DFT results

Formula & System & experiment & Functional & Conduction-band effective mass [m_0] \\
\hline
NiAs-type BaO & on the lattice of RaO & unstrained BaO (phase not stated): electron mass 0.59 m_e (600 K, Hall mobility) & r2SCAN+SOC & 0.62 \\